Relaxed structures from a DFT study of interstitial H near the interface of amorphous SiO2 on monolayer MoS2

They can include metastable forms and reference structures, such as a clean host or a free molecule. Learned potentials proposed many of the starting structures, and made any amorphous part.

A periodic cell (H9Mo16O86S32Si41, charge +1), relaxed in r2SCAN+rVV10:
184
Lattice="12.6898 0 0 0 10.9897 0 0 0 22.2049" pbc="T T T"
S 0.987 0.034 1.476
S 4.159 0.028 1.48
S 7.322 0.021 1.478
S 10.495 0.021 1.467
S 2.573 2.776 1.477
S 5.745 2.767 1.482
S 8.911 2.761 1.474
S 12.086 2.77 1.468
S 0.989 5.515 1.47
S 4.162 5.509 1.482
S 7.319 5.502 1.488
S 10.497 5.505 1.467
S 2.59 8.271 1.505
S 5.748 8.265 1.478
S 8.906 8.27 1.471
S 12.076 8.262 1.478
Mo 0.984 1.86 3.03
Mo 4.157 1.857 3.035
Mo 7.33 1.85 3.037
Mo 10.5 1.85 3.028
Mo 2.571 4.603 3.037
Mo 5.74 4.593 3.043
Mo 8.918 4.591 3.03
Mo 12.086 4.604 3.022
Mo 0.983 7.342 3.03
Mo 4.172 7.338 3.037
Mo 7.334 7.345 3.027
Mo 10.487 7.339 3.018
Mo 2.571 10.113 3.041
Mo 5.741 10.097 3.039
Mo 8.911 10.089 3.028
Mo 12.086 10.103 3.024
S 0.975 0.032 4.593
S 4.156 0.035 4.595
S 7.331 0.018 4.596
S 10.494 0.011 4.571
S 2.567 2.771 4.594
S 5.744 2.763 4.6
S 8.921 2.763 4.593
S 12.086 2.779 4.573
S 0.977 5.518 4.59
S 4.157 5.513 4.6
S 7.335 5.512 4.591
S 10.498 5.515 4.58
S 2.572 8.265 4.585
S 5.755 8.257 4.588
S 8.914 8.256 4.586
S 12.077 8.261 4.575
O 11.05 1.42 7.091
H 4.657 8.592 7.092
H 11.863 6.83 7.45
O 4.523 9.498 7.382
H 10.703 0.6 7.459
O 10.914 4.002 7.664
H 10.148 8.36 7.702
O 9.606 9.168 7.734
O 10.982 6.687 7.81
O 0.558 2.753 7.915
Si 11.616 2.595 8.04
O 7.109 9.871 8.005
Si 5.57 10.091 8.467
Si 10.769 5.292 8.643
O 5.181 0.656 8.653
Si 8.336 9.096 8.734
O 3.02 2.159 8.846
O 7.933 7.572 9.099
Si 1.47 2.347 9.206
O 9.264 5.326 9.218
O 5.439 3.127 9.422
Si 4.481 1.837 9.487
O 6.546 5.412 9.466
O 11.306 2.252 9.614
O 0.841 0.93 9.763
O 11.931 5.153 9.759
Si 7.962 6.123 9.781
O 5.473 9.334 9.892
O 8.657 9.828 10.136
O 3.981 5.122 10.247
Si 5.469 4.505 10.26
O 1.241 3.477 10.365
O 1.586 6.076 10.441
O 11.116 10.754 10.425
Si 12.057 1.081 10.455
Si 0.518 4.887 10.706
O 3.656 7.642 10.689
Si 3.079 6.195 11.036
O 9.043 1.236 11.148
O 4.328 1.539 11.073
Si 4.467 8.953 11.08
Si 9.617 10.7 11.061
O 3.381 10.131 11.314
O 8.043 6.077 11.4
O 5.808 4.36 11.847
O 12.353 1.491 11.999
O 10.489 5.977 11.992
Si 3.667 0.515 12.127
O 9.066 3.667 12.199
O 0.119 5.002 12.291
O 6.907 2.131 12.419
Si 8.532 2.146 12.386
Si 9.07 5.293 12.361
O 5.369 8.753 12.42
O 0.656 10.093 12.511
O 9.639 10.09 12.571
O 2.286 1.157 12.663
O 3.065 5.973 12.654
O 12.45 7.618 12.745
Si 0.757 0.687 12.881
Si 11.813 6.139 12.9
Si 5.989 3.304 13.046
O 4.7 0.119 13.319
Si 0.611 8.784 13.454
Si 5.688 9.847 13.58
O 7.221 10.326 13.591
O 8.988 1.341 13.742
O 4.581 2.796 13.68
O 2.132 8.24 13.691
Si 8.777 10.709 13.812
O 8.793 5.62 13.911
Si 2.702 6.755 14.021
O 6.795 3.925 14.321
O 0.366 0.894 14.431
O 11.34 6 14.45
O 1.521 6.022 14.89
O 4.051 6.853 14.933
O 12.663 9.286 14.878
O 5.385 9.166 15.011
Si 9.835 6.048 15.062
Si 3.979 2.858 15.185
O 2.695 3.806 15.171
O 9.302 10.102 15.204
O 9.27 7.483 15.549
Si 0.203 10.741 15.563
O 3.518 1.403 15.719
Si 6.666 3.711 15.921
Si 1.719 4.811 15.949
Si 4.716 7.981 15.873
O 5.084 3.481 16.209
O 9.841 5.002 16.296
Si 9.191 8.911 16.28
O 7.48 2.383 16.409
O 1.576 10.694 16.419
O 11.709 0.224 16.519
O 0.413 3.972 16.462
O 7.277 4.95 16.782
O 3.556 8.646 16.805
Si 2.601 0.846 16.922
O 5.851 7.425 16.911
O 7.815 9.139 17.139
O 2.408 5.407 17.308
O 10.48 8.923 17.26
O 9.521 1.166 17.534
Si 8.755 4.938 17.494
O 1.789 2.043 17.637
Si 11.066 0.878 17.836
Si 8.266 2.132 17.814
Si 0.529 3.056 17.82
O 3.556 0.104 18.001
Si 6.604 8.42 17.968
O 11.884 2.234 18.196
Si 3.8 9.507 18.152
O 8.849 3.562 18.338
O 9.079 6.193 18.441
O 5.381 9.361 18.554
H 6.709 0.81 18.769
Si 11.015 9.152 18.754
Si 2.072 5.222 18.889
O 12.562 8.608 18.91
O 7.285 1.554 18.961
O 0.935 4.066 19.028
O 11.123 10.751 19.035
O 2.649 8.961 19.201
O 7.306 7.815 19.295
H 3.969 4.215 19.539
O 1.458 6.603 19.483
Si 1.286 8.177 19.512
Si 8.79 7.232 19.645
O 9.993 8.347 19.726
O 3.396 4.951 19.768
O 8.808 6.535 21.092
O 1.087 8.599 21.187
H 8.078 5.968 21.363
H 0.251 8.431 21.702
H 1.84 8.497 21.856

A periodic cell (H9Mo16O86S32Si41, charge -1), relaxed in r2SCAN+rVV10:
184
Lattice="12.6898 0 0 0 10.9897 0 0 0 22.2049" pbc="T T T"
H 10.818 8.918 0.346
S 11.761 8.366 1.238
S 0.856 0.037 1.487
S 3.993 0.035 1.509
S 7.156 0.055 1.488
S 10.326 0.064 1.465
S 2.419 2.799 1.509
S 5.589 2.796 1.502
S 8.764 2.796 1.491
S 11.949 2.797 1.494
S 3.995 5.536 1.534
S 7.172 5.535 1.501
S 10.378 5.514 1.495
S 0.845 5.585 1.549
S 5.57 8.285 1.509
S 8.73 8.303 1.475
S 2.38 8.251 1.574
Mo 0.831 1.862 3.05
Mo 10.352 1.878 3.045
Mo 8.769 4.624 3.047
Mo 10.358 7.402 2.983
Mo 8.748 10.124 3.03
Mo 11.914 10.085 2.978
Mo 4.008 1.872 3.058
Mo 7.181 1.879 3.052
Mo 2.422 4.61 3.094
Mo 5.595 4.619 3.068
Mo 11.966 4.618 3.066
Mo 4.012 7.363 3.093
Mo 7.178 7.37 3.051
Mo 2.422 10.103 3.078
Mo 5.588 10.125 3.059
Mo 0.86 7.341 3.206
S 0.803 0.022 4.594
S 7.183 0.049 4.608
S 10.355 0.017 4.559
S 4.003 0.054 4.617
S 2.417 2.759 4.623
S 5.598 2.785 4.617
S 8.776 2.793 4.606
S 11.941 2.78 4.597
S 4.018 5.523 4.641
S 7.194 5.538 4.61
S 10.363 5.56 4.58
S 5.615 8.286 4.611
S 8.783 8.286 4.581
S 11.904 8.3 4.593
S 0.838 5.487 4.684
S 2.454 8.296 4.68
H 10.973 6.424 6.722
H 4.97 8.903 6.673
O 10.982 1.368 7.161
H 10.922 0.441 7.414
O 4.651 9.46 7.396
O 10.939 3.932 7.673
O 10.968 6.591 7.679
H 10.291 8.355 7.712
O 9.762 9.166 7.804
O 0.596 2.665 7.885
Si 11.651 2.531 8.037
O 7.238 9.871 8.029
Si 5.686 10.083 8.451
Si 10.798 5.255 8.597
O 5.287 0.647 8.678
Si 8.457 9.077 8.748
O 3.093 2.145 8.843
O 8.041 7.549 9.096
Si 1.534 2.334 9.174
O 9.322 5.261 9.274
O 5.505 3.124 9.428
Si 4.557 1.825 9.481
O 6.6 5.419 9.48
O 11.402 2.257 9.644
O 11.977 5.214 9.709
O 0.936 0.928 9.793
Si 8.031 6.104 9.785
O 5.564 9.341 9.887
O 8.755 9.786 10.174
O 1.291 3.507 10.292
Si 5.526 4.501 10.262
O 4.032 5.103 10.254
O 1.648 6.098 10.424
O 11.213 10.754 10.435
Si 12.149 1.084 10.473
Si 0.564 4.914 10.642
O 3.742 7.629 10.681
Si 3.138 6.194 11.026
O 9.119 1.222 11.138
O 4.4 1.531 11.071
Si 4.554 8.942 11.057
Si 9.714 10.692 11.063
O 3.463 10.114 11.308
O 8.093 6.079 11.411
O 5.864 4.355 11.852
O 12.442 1.488 12.019
O 10.544 5.997 11.979
Si 3.753 0.496 12.121
O 9.139 3.666 12.177
O 0.168 5.003 12.235
O 6.979 2.129 12.393
Si 8.604 2.145 12.366
Si 9.135 5.292 12.351
O 5.458 8.734 12.395
O 0.741 10.083 12.509
O 3.118 5.967 12.645
O 9.762 10.105 12.583
O 2.377 1.139 12.668
O 12.528 7.616 12.736
Si 0.847 0.674 12.889
Si 11.881 6.139 12.873
Si 6.058 3.29 13.042
O 4.789 0.094 13.31
Si 0.692 8.776 13.454
Si 5.794 9.827 13.547
O 7.318 10.334 13.516
O 9.061 1.353 13.728
O 4.656 2.78 13.686
O 2.211 8.23 13.689
Si 8.864 10.718 13.799
O 8.87 5.598 13.907
Si 2.783 6.745 14.024
O 6.882 3.893 14.313
O 0.464 0.879 14.437
O 11.416 5.991 14.424
O 1.612 6.017 14.906
O 4.151 6.85 14.902
O 0.055 9.28 14.875
Si 9.914 6.049 15.05
O 5.551 9.123 14.972
Si 4.065 2.843 15.2
O 2.823 3.844 15.211
O 9.351 10.113 15.197
O 9.345 7.492 15.506
Si 0.279 10.731 15.574
O 3.562 1.396 15.706
Si 4.828 7.974 15.847
Si 6.775 3.668 15.915
Si 1.817 4.824 15.992
O 5.202 3.413 16.215
O 9.932 5.009 16.284
Si 9.257 8.91 16.269
O 7.615 2.354 16.39
O 1.637 10.698 16.446
O 11.759 0.228 16.483
O 0.517 3.95 16.463
O 3.672 8.693 16.721
O 7.373 4.918 16.765
Si 2.68 0.838 16.942
O 5.936 7.398 16.901
O 7.872 9.128 17.108
O 10.541 8.929 17.229
O 2.463 5.433 17.353
Si 8.849 4.927 17.487
O 9.609 1.122 17.589
O 1.891 2.046 17.665
Si 8.369 2.114 17.821
Si 0.619 3.049 17.838
Si 11.167 0.836 17.851
O 3.658 0.093 17.985
Si 6.68 8.404 17.962
Si 3.865 9.48 18.13
O 11.979 2.204 18.183
O 8.962 3.547 18.318
O 9.153 6.184 18.423
O 5.456 9.338 18.529
O 12.688 8.522 18.684
Si 11.169 9.088 18.71
H 6.808 0.804 18.805
Si 2.121 5.247 18.95
O 7.348 1.584 18.952
O 0.987 4.07 19.038
O 11.269 10.694 19.015
O 2.73 8.902 19.114
O 7.409 7.82 19.281
O 1.552 6.615 19.55
Si 8.891 7.225 19.641
Si 1.325 8.211 19.59
O 10.117 8.305 19.677
H 3.79 3.987 19.78
O 3.45 4.883 19.787
O 0.928 8.775 21.036
O 8.889 6.511 21.07
H 8.091 6.159 21.48
H 1.511 8.628 21.797

A periodic cell (H9Mo16O86S32Si41, charge +1), relaxed in HSE06+D3(BJ):
184
Lattice="12.6898 0 0 0 10.9897 0 0 0 22.2049" pbc="T T T"
S 1 0.075 1.481
S 4.172 0.069 1.486
S 7.336 0.062 1.484
S 10.508 0.062 1.473
S 2.586 2.816 1.484
S 5.759 2.808 1.489
S 8.925 2.802 1.482
S 12.098 2.81 1.475
S 4.175 5.547 1.488
S 7.332 5.541 1.497
S 10.511 5.543 1.475
S 1.002 5.552 1.478
S 2.604 8.31 1.51
S 5.763 8.305 1.484
S 8.92 8.31 1.478
S 12.091 8.302 1.482
Mo 0.997 1.9 3.016
Mo 4.171 1.897 3.022
Mo 7.344 1.89 3.025
Mo 10.513 1.89 3.015
Mo 2.584 4.642 3.023
Mo 5.752 4.633 3.031
Mo 8.932 4.631 3.018
Mo 12.099 4.643 3.01
Mo 0.996 7.381 3.015
Mo 4.185 7.378 3.021
Mo 7.348 7.385 3.015
Mo 10.501 7.379 3.003
Mo 5.754 10.137 3.025
Mo 8.925 10.13 3.014
Mo 12.1 10.143 3.009
Mo 2.585 10.153 3.025
S 10.508 0.05 4.537
S 12.099 2.818 4.54
S 10.512 5.556 4.548
S 2.584 8.305 4.548
S 12.091 8.302 4.539
S 0.989 0.071 4.558
S 4.168 0.075 4.559
S 7.344 0.057 4.562
S 2.58 2.811 4.561
S 5.757 2.802 4.568
S 8.934 2.803 4.561
S 0.99 5.558 4.556
S 4.169 5.553 4.567
S 7.349 5.553 4.559
S 5.768 8.296 4.552
S 8.929 8.296 4.55
H 4.742 8.692 6.932
O 11.061 1.442 7.072
O 4.54 9.54 7.328
H 10.709 0.624 7.427
H 11.914 6.834 7.499
O 10.936 4.005 7.686
H 10.132 8.303 7.721
O 9.584 9.103 7.733
O 11.026 6.683 7.828
O 0.573 2.742 7.92
Si 11.632 2.593 8.042
O 7.105 9.848 8.01
Si 5.565 10.089 8.45
O 5.194 0.65 8.679
Si 10.794 5.294 8.66
Si 8.327 9.074 8.745
O 3.028 2.145 8.869
Si 1.476 2.331 9.212
O 9.288 5.344 9.225
O 7.917 7.566 9.155
Si 4.486 1.825 9.512
O 5.441 3.114 9.459
O 6.579 5.373 9.502
O 11.32 2.226 9.606
O 0.847 0.912 9.755
O 11.947 5.15 9.778
Si 7.98 6.108 9.811
O 5.426 9.297 9.847
O 8.664 9.841 10.121
Si 5.491 4.487 10.298
O 4.017 5.125 10.283
O 1.237 3.456 10.371
O 11.119 10.744 10.438
Si 12.07 1.061 10.454
O 1.611 6.043 10.456
Si 0.532 4.869 10.72
O 3.65 7.63 10.749
O 4.331 1.519 11.093
Si 3.094 6.176 11.07
Si 4.474 8.944 11.079
Si 9.618 10.695 11.062
O 9.05 1.229 11.164
O 3.394 10.117 11.331
O 8.071 6.046 11.427
O 5.82 4.339 11.885
O 12.377 1.46 11.995
O 10.508 5.96 12.016
Si 3.676 0.495 12.145
O 9.103 3.648 12.232
O 0.134 4.991 12.302
Si 8.559 2.133 12.412
Si 9.097 5.271 12.389
O 5.423 8.774 12.388
O 6.94 2.133 12.466
O 0.68 10.065 12.535
O 9.626 10.068 12.563
O 2.297 1.13 12.685
O 3.063 5.939 12.683
O 12.455 7.605 12.774
Si 0.769 0.66 12.889
Si 11.831 6.122 12.917
Si 6.017 3.298 13.092
O 4.708 0.101 13.334
Si 0.625 8.761 13.479
Si 5.708 9.839 13.577
O 7.232 10.331 13.619
O 4.619 2.783 13.736
O 2.133 8.197 13.723
O 9.024 1.316 13.753
Si 8.792 10.689 13.817
O 8.824 5.6 13.937
Si 2.71 6.719 14.05
O 0.361 0.876 14.43
O 6.819 3.927 14.361
O 11.366 5.974 14.466
O 1.55 5.981 14.935
O 4.066 6.827 14.942
O -0.001 9.275 14.901
O 5.397 9.129 14.987
Si 9.866 6.029 15.083
Si 4.028 2.844 15.242
O 2.745 3.787 15.239
O 9.324 10.071 15.198
O 9.308 7.465 15.563
Si 0.23 10.733 15.571
O 3.576 1.393 15.782
Si 4.738 7.959 15.867
Si 6.709 3.7 15.958
Si 1.753 4.783 16.001
O 5.135 3.465 16.259
O 9.877 4.995 16.323
Si 9.212 8.893 16.284
O 7.527 2.373 16.432
O 1.613 10.696 16.403
O 11.751 0.208 16.544
O 0.456 3.933 16.509
O 7.322 4.931 16.824
O 3.586 8.628 16.8
O 5.875 7.406 16.899
Si 2.636 0.822 16.954
O 7.83 9.116 17.13
O 10.489 8.915 17.275
O 2.42 5.391 17.363
Si 8.803 4.916 17.525
O 9.562 1.145 17.556
O 1.823 2.005 17.684
Si 8.313 2.114 17.833
Si 11.104 0.852 17.86
Si 0.569 3.019 17.865
O 3.564 0.056 18.034
Si 6.627 8.393 17.959
O 11.924 2.199 18.233
Si 3.819 9.461 18.16
O 8.905 3.537 18.356
O 9.125 6.153 18.488
O 5.399 9.317 18.559
H 6.749 0.805 18.786
Si 11.036 9.127 18.765
Si 2.086 5.199 18.939
O 12.578 8.575 18.918
O 7.332 1.539 18.978
O 0.97 4.026 19.074
O 11.155 10.721 19.052
O 2.668 8.897 19.196
O 7.337 7.786 19.278
O 1.449 6.568 19.531
Si 1.296 8.143 19.527
H 3.993 4.221 19.589
Si 8.814 7.214 19.662
O 10.015 8.326 19.736
O 3.411 4.945 19.817
O 8.806 6.549 21.12
O 1.107 8.598 21.194
H 8.063 6.017 21.411
H 0.275 8.448 21.714
H 1.859 8.509 21.854

A periodic cell (H9Mo16O86S32Si41, net moment 1 μB), relaxed in HSE06+D3(BJ):
184
Lattice="12.6898 0 0 0 10.9897 0 0 0 22.2049" pbc="T T T"
H 10.994 8.804 0.353
S 11.803 8.336 1.361
S 0.836 0.049 1.502
S 3.992 0.04 1.52
S 7.15 0.044 1.515
S 10.312 0.058 1.494
S 2.412 2.796 1.52
S 5.578 2.79 1.522
S 8.742 2.784 1.509
S 11.926 2.789 1.501
S 0.838 5.543 1.541
S 3.989 5.531 1.544
S 7.152 5.526 1.521
S 10.341 5.513 1.5
S 5.569 8.28 1.529
S 8.717 8.296 1.507
S 2.415 8.266 1.572
Mo 0.822 1.87 3.043
Mo 10.334 1.873 3.04
Mo 8.754 4.614 3.043
Mo 11.923 4.619 3.04
Mo 10.313 7.367 3.007
Mo 8.74 10.116 3.044
Mo 11.909 10.124 3.004
Mo 3.994 1.871 3.055
Mo 7.165 1.871 3.056
Mo 2.409 4.605 3.08
Mo 5.579 4.613 3.067
Mo 0.87 7.329 3.139
Mo 4.008 7.359 3.084
Mo 7.168 7.364 3.05
Mo 2.405 10.124 3.058
Mo 5.576 10.118 3.061
S 11.91 8.284 4.54
S 0.798 0.038 4.573
S 7.167 0.042 4.594
S 10.336 0.028 4.557
S 3.987 0.053 4.591
S 2.404 2.765 4.6
S 5.581 2.78 4.6
S 8.759 2.786 4.587
S 11.923 2.792 4.561
S 0.813 5.492 4.634
S 4 5.521 4.616
S 7.178 5.531 4.591
S 10.335 5.542 4.562
S 2.436 8.299 4.634
S 5.602 8.279 4.591
S 8.759 8.277 4.576
H 4.88 8.856 6.737
O 11.099 1.402 7.086
H 11.827 6.703 7.2
O 4.596 9.571 7.311
H 10.804 0.562 7.441
O 10.979 3.979 7.661
H 10.197 8.315 7.684
O 9.662 9.122 7.727
O 11.048 6.653 7.759
O 0.623 2.725 7.892
Si 11.683 2.571 8.021
O 7.169 9.853 7.987
Si 5.629 10.099 8.426
Si 10.84 5.28 8.618
O 5.273 0.661 8.694
Si 8.392 9.081 8.721
O 3.088 2.144 8.852
O 7.989 7.57 9.127
Si 1.532 2.331 9.184
O 9.344 5.338 9.213
O 5.492 3.132 9.444
Si 4.546 1.837 9.504
O 6.635 5.386 9.485
O 11.386 2.235 9.597
O 0.909 0.913 9.738
O 11.995 5.154 9.739
Si 8.04 6.115 9.788
O 5.481 9.291 9.813
O 8.718 9.848 10.101
O 1.29 3.463 10.336
Si 5.543 4.505 10.282
O 4.071 5.147 10.259
Si 12.132 1.065 10.436
O 1.659 6.049 10.424
O 11.176 10.752 10.408
Si 0.578 4.876 10.682
O 3.68 7.649 10.728
Si 3.137 6.189 11.046
Si 4.524 8.954 11.044
Si 9.676 10.706 11.034
O 9.104 1.24 11.13
O 4.386 1.546 11.087
O 3.457 10.14 11.292
O 8.126 6.061 11.405
O 5.868 4.357 11.87
O 12.436 1.461 11.976
O 10.563 5.979 11.987
Si 3.735 0.507 12.128
O 9.161 3.661 12.194
O 0.18 4.995 12.265
O 5.478 8.779 12.345
Si 8.613 2.148 12.377
O 6.994 2.152 12.428
Si 9.156 5.283 12.363
O 0.745 10.067 12.507
O 9.696 10.086 12.535
O 2.354 1.135 12.667
O 3.107 5.942 12.655
O 12.521 7.611 12.742
Si 0.827 0.661 12.872
Si 11.888 6.134 12.889
Si 6.071 3.31 13.073
O 4.763 0.097 13.313
Si 0.691 8.765 13.456
Si 5.775 9.838 13.537
O 7.292 10.353 13.547
O 9.079 1.333 13.716
O 4.679 2.792 13.723
O 2.197 8.201 13.694
Si 8.849 10.706 13.781
O 8.885 5.6 13.912
Si 2.769 6.721 14.03
O 6.886 3.926 14.339
O 0.412 0.876 14.407
O 11.419 5.992 14.435
O 1.608 5.988 14.913
O 4.136 6.829 14.9
O 5.506 9.106 14.938
O 0.063 9.279 14.873
Si 9.921 6.05 15.06
Si 4.092 2.856 15.235
O 2.833 3.828 15.241
O 9.362 10.087 15.163
O 9.348 7.484 15.52
Si 0.288 10.734 15.555
O 3.623 1.407 15.757
Si 4.81 7.961 15.829
Si 6.787 3.692 15.938
Si 1.816 4.805 16.003
O 5.217 3.449 16.245
O 9.943 5.019 16.3
Si 9.246 8.911 16.255
O 7.617 2.369 16.399
O 1.67 10.715 16.379
O 11.797 0.207 16.508
O 0.526 3.926 16.481
O 3.661 8.665 16.721
O 7.396 4.924 16.802
Si 2.698 0.828 16.944
O 5.932 7.396 16.869
O 7.853 9.136 17.073
O 10.508 8.934 17.245
O 2.452 5.428 17.361
Si 8.875 4.917 17.508
O 9.631 1.127 17.557
O 1.896 2.017 17.677
Si 11.178 0.832 17.85
Si 8.389 2.109 17.81
Si 0.634 3.027 17.851
Si 6.672 8.399 17.927
O 3.634 0.053 18.001
Si 3.85 9.444 18.128
O 11.993 2.189 18.203
O 8.987 3.531 18.324
O 9.187 6.142 18.484
O 5.441 9.304 18.525
O 12.663 8.525 18.713
Si 11.147 9.095 18.714
H 6.804 0.82 18.762
O 7.385 1.557 18.946
Si 2.111 5.245 18.95
O 11.248 10.695 19.024
O 1.007 4.046 19.052
O 2.716 8.86 19.116
O 7.418 7.808 19.232
H 3.96 4.144 19.565
O 1.501 6.591 19.561
Si 8.889 7.231 19.638
Si 1.305 8.189 19.589
O 10.11 8.313 19.699
O 3.451 4.922 19.792
O 8.835 6.586 21.106
O 0.942 8.734 21.059
H 8.052 6.118 21.401
H 1.593 8.617 21.76

A periodic cell (H9Mo16O86S32Si41, charge -1), relaxed in HSE06+D3(BJ):
184
Lattice="12.6898 0 0 0 10.9897 0 0 0 22.2049" pbc="T T T"
H 10.798 8.968 0.35
S 11.742 8.414 1.212
S 0.856 0.075 1.466
S 3.998 0.074 1.485
S 7.159 0.093 1.471
S 10.32 0.106 1.452
S 2.418 2.835 1.487
S 5.593 2.832 1.483
S 8.764 2.835 1.476
S 11.946 2.832 1.475
S 0.844 5.622 1.533
S 3.994 5.57 1.511
S 7.174 5.572 1.486
S 10.38 5.55 1.482
S 5.574 8.323 1.49
S 8.725 8.344 1.463
S 2.376 8.285 1.558
Mo 10.347 7.44 2.947
Mo 11.912 10.133 2.939
Mo 0.831 1.899 3.009
Mo 4.009 1.909 3.016
Mo 7.181 1.916 3.016
Mo 10.351 1.916 3.009
Mo 11.963 4.648 3.029
Mo 5.596 4.655 3.028
Mo 8.77 4.662 3.013
Mo 4.014 7.402 3.049
Mo 7.178 7.408 3.014
Mo 2.425 10.148 3.032
Mo 5.589 10.164 3.02
Mo 8.745 10.163 2.998
Mo 2.421 4.643 3.053
Mo 0.87 7.368 3.179
S 0.805 0.058 4.529
S 10.356 0.056 4.505
S 11.943 2.813 4.54
S 10.366 5.601 4.521
S 8.78 8.325 4.526
S 11.906 8.338 4.526
S 4.004 0.094 4.554
S 7.181 0.088 4.553
S 2.418 2.794 4.562
S 5.596 2.822 4.558
S 8.775 2.831 4.55
S 0.838 5.508 4.627
S 4.018 5.561 4.576
S 7.193 5.576 4.553
S 2.465 8.343 4.618
S 5.613 8.324 4.55
H 4.965 8.963 6.595
H 10.951 6.38 6.7
O 10.959 1.385 7.128
H 10.959 0.448 7.329
O 4.64 9.542 7.293
O 10.959 6.567 7.65
O 10.929 3.922 7.68
H 10.229 8.282 7.707
O 9.709 9.098 7.788
O 0.584 2.643 7.87
Si 11.641 2.52 8.025
O 7.203 9.845 8.022
Si 5.648 10.08 8.415
Si 10.79 5.25 8.591
O 5.275 0.638 8.704
Si 8.418 9.056 8.747
O 3.077 2.13 8.852
O 8.001 7.543 9.145
Si 1.515 2.314 9.163
O 9.318 5.274 9.269
Si 4.536 1.814 9.499
O 5.481 3.113 9.457
O 6.604 5.381 9.511
O 11.395 2.225 9.624
O 11.97 5.218 9.698
O 0.92 0.904 9.769
Si 8.023 6.089 9.809
O 5.467 9.268 9.798
O 8.732 9.808 10.144
O 1.258 3.486 10.274
Si 5.523 4.482 10.299
O 4.042 5.106 10.291
O 1.649 6.064 10.421
O 11.192 10.74 10.434
Si 12.141 1.058 10.459
Si 0.551 4.898 10.631
O 3.704 7.613 10.768
Si 4.537 8.931 11.044
O 9.108 1.22 11.145
O 4.376 1.52 11.085
Si 3.12 6.165 11.064
Si 9.691 10.688 11.052
O 3.461 10.107 11.311
O 8.094 6.047 11.43
O 5.855 4.33 11.887
O 12.447 1.453 12.001
O 10.538 5.988 11.985
Si 3.741 0.48 12.133
O 9.157 3.651 12.2
O 0.153 4.99 12.22
O 5.514 8.774 12.332
O 6.995 2.132 12.435
Si 8.616 2.136 12.384
Si 9.142 5.274 12.37
O 0.751 10.052 12.524
O 9.725 10.083 12.561
O 2.366 1.111 12.686
O 3.066 5.911 12.674
O 12.516 7.602 12.745
Si 0.837 0.645 12.89
Si 11.877 6.125 12.868
Si 6.071 3.284 13.088
O 4.778 0.079 13.315
Si 0.688 8.749 13.471
Si 5.8 9.827 13.529
O 7.312 10.354 13.546
O 9.088 1.333 13.73
O 4.682 2.77 13.747
O 2.189 8.175 13.717
Si 8.867 10.704 13.797
O 8.887 5.584 13.925
Si 2.767 6.697 14.053
O 6.9 3.894 14.348
O 0.425 0.859 14.425
O 11.43 5.964 14.419
O 4.16 6.812 14.883
O 5.544 9.079 14.924
O 0.059 9.266 14.885
O 1.632 5.976 14.977
Si 9.938 6.033 15.059
O 9.369 10.084 15.181
Si 4.106 2.836 15.265
O 2.854 3.816 15.286
O 9.382 7.476 15.512
Si 0.301 10.717 15.573
O 3.636 1.388 15.787
Si 4.839 7.94 15.815
Si 6.809 3.666 15.95
Si 1.848 4.793 16.067
O 5.243 3.426 16.26
O 9.97 5.003 16.298
Si 9.265 8.895 16.263
O 7.634 2.342 16.415
O 1.689 10.686 16.383
O 11.821 0.204 16.53
O 0.554 3.918 16.537
O 3.688 8.654 16.692
O 7.427 4.903 16.797
O 5.954 7.367 16.857
Si 2.708 0.8 16.97
O 7.868 9.103 17.076
O 10.527 8.929 17.247
O 2.49 5.405 17.427
Si 8.903 4.899 17.509
O 9.651 1.108 17.574
O 1.893 1.975 17.703
Si 8.41 2.09 17.827
Si 11.197 0.815 17.878
Si 0.654 3.004 17.901
Si 6.688 8.363 17.93
O 3.642 0.011 18.017
Si 3.864 9.401 18.12
O 12.004 2.174 18.239
O 9.021 3.514 18.321
O 9.213 6.132 18.469
O 5.452 9.261 18.519
O 12.676 8.499 18.695
Si 11.162 9.072 18.723
H 6.722 0.914 18.766
O 7.42 1.536 18.969
Si 2.125 5.225 19.011
O 11.267 10.671 19.04
O 1.028 4.016 19.103
O 2.733 8.779 19.079
O 7.428 7.769 19.232
O 1.462 6.56 19.605
Si 8.902 7.199 19.645
Si 1.308 8.167 19.594
O 10.116 8.288 19.69
O 3.502 4.866 19.768
H 3.529 4.888 20.727
O 0.963 8.79 21.025
O 8.862 6.529 21.092
H 8.066 6.146 21.47
H 1.546 8.637 21.781
